Calculated properties

HSE06 predicts that the W₃Cr₂ (101) surface (P4/mmm) (11.9 Å thick layer) (remark: doubtful: it includes the strain energy of another functional's geometry) has a surface formation energy of 3.16 J/m².